DFT results

| compound | symmetry | functional | result |
|---|---|---|---|
| KFrCl2 | R-3m | PET-MAD-S 1.6+D3(BJ) (machine-learned potential) | shear modulus (Hill average) 7.46 GPa; Young's modulus (Hill average) 19.23 GPa; elastic constant C11 23.62 GPa; elastic constant C12 8.04 GPa; elastic constant C13 12.09 GPa; elastic constant C33 25.72 GPa |
| BeSnSb2 | I-42d | DFT (r2SCAN) | shear modulus (Hill average) 34.43 GPa; Young's modulus (Hill average) 84.59 GPa; elastic constant C11 85.63 GPa; elastic constant C12 37.18 GPa; elastic constant C13 34.20 GPa |
| silver gallium oxide | C2/m | DFT (r2SCAN) | shear modulus (Hill average) 49.50 GPa; Young's modulus (Hill average) 134.7 GPa; highest zone-centre vibration of the computed cell 668.1 cm⁻¹; Poisson's ratio (Hill average) 0.361; longitudinal speed of sound in a polycrystal 5.605 km/s; transverse speed of sound in a polycrystal 2.616 km/s |
| 2H-germanium carbide | - | PET-OMAD-S (machine-learned potential) | shear modulus (Hill average) 151.4 GPa; Young's modulus (Hill average) 353.5 GPa; highest zone-centre vibration of the computed cell 767.1 cm⁻¹; energy of mixing from Ge and C in the P63/mmc structure 350.1 meV/atom; Poisson's ratio (Hill average) 0.167; longitudinal speed of sound in a polycrystal 8.008 km/s |
| ZnInMgSr | R3m | MACE-MPA-0 (machine-learned potential) | shear modulus (Hill average) 16.49 GPa; Young's modulus (Hill average) 40.85 GPa; elastic constant C11 56.35 GPa; elastic constant C12 19.59 GPa; elastic constant C13 13.69 GPa; elastic constant C33 35.68 GPa |
| Ti2Ta2Ru | I4/mmm | PET-OMat-S (machine-learned potential) | shear modulus (Hill average) 41.04 GPa; Young's modulus (Hill average) 114.0 GPa; elastic constant C11 219.6 GPa; elastic constant C12 148.4 GPa; elastic constant C13 151.6 GPa; elastic constant C33 206.0 GPa |
| AlGa2In2As5 | R3m | PET-MAD-S 1.6 (machine-learned potential) | shear modulus (Hill average) 32.50 GPa; Young's modulus (Hill average) 82.66 GPa; elastic constant C11 107.7 GPa; elastic constant C12 38.18 GPa; elastic constant C13 32.44 GPa; elastic constant C33 121.7 GPa |
| SrPbC4N4S4 | C2 | DFT (PBEsol) | shear modulus (Hill average) 14.33 GPa; Young's modulus (Hill average) 36.68 GPa; Poisson's ratio (Hill average) 0.280; longitudinal speed of sound in a polycrystal 3.714 km/s; transverse speed of sound in a polycrystal 2.055 km/s |